1. N dangling bond (backed by two Si) near the interface of Si3N4 on GaN(1-100), 3.4 Å into the amorphous Si3N4 from interface 2, total charge 0, reaction: N• + H2 → N-H + H: r²SCAN+rVV10 (remark: one path at one site in one model; the released atom ends up bonded, not free; not checked against measurements) energy of the initial state relative to the neutral dangling bond alone and H2 in the gas 0.33 eV
2. amorphous In-Ga oxide (In:Ga = 3:1), O atom (bonded to 3 In and 1 Ga; 3.87 Å from the defect) at interstitial H (charge -1; as a hydroxyl; nearest metals In at 2.6 Å, In at 2.6 Å, In at 2.9 Å, In at 3.2 Å and In at 3.5 Å): LAK on r²SCAN geometries (remark: such values missed their lab check; a learned potential made the glass; metals trap two of the electrons, and in HSE06 such forms are almost never as stable as charge +1) quadrupole coupling C_Q of ¹⁷O 2.36 MHz
3. SiO₂/4H-SiC(112̄0) interface with one nearby Si atom replaced by C, mixed C/O coordination (1 C, 3 O), 2.0 Å inside a-SiO₂ from interface 2: HSE06 hybrid DFT (remark: one site in one model; this method missed its lab check) vertical level above valence band of 4H-SiC (charge +1 to 0) 1.73 eV, relaxation energy after the vertical transition (charge +1 to 0) 0.58 eV, vertical level above valence band of 4H-SiC (charge 0 to +1) 0.57 eV, relaxation energy after the vertical transition (charge 0 to +1) 0.58 eV, mass-weighted displacement ΔQ between the charge states (+1/0) 1.4 amu^½ Å
4. α-quartz SiO₂(101̄0) surface with 7.6 vicinal Si-OH groups per nm², etch step (*O)3Si(OH) + H2O(g) → (*O)2Si(OH)2 + *OH (H2O breaking the Si-O back bond), in-plane cell area of 1.31 nm²: transition-state theory on HSE06-D3(BJ)//r²SCAN+rVV10 with a CCSD(T) cluster correction (remark: r2SCAN+rVV10 missed its lab check on barriers) log10 of the rate of crossing the barrier in s⁻¹ (from the gas at 1 Torr, per free site, 25 °C) -25.7, log10 of the rate of crossing the barrier in s⁻¹ (from the gas at 1 Torr, per free site, 250 °C) -13.9, log10 of the rate of crossing the barrier in s⁻¹ (from the gas at 1 Torr, per free site, 600 °C) -7.5, log10 of the rate constant of crossing the barrier in s⁻¹ (from the adsorbed state, 25 °C) -24.2, log10 of the rate constant of crossing the barrier in s⁻¹ (from the adsorbed state, 250 °C) -8.6, log10 of the rate constant of crossing the barrier in s⁻¹ (from the adsorbed state, 600 °C) -0.2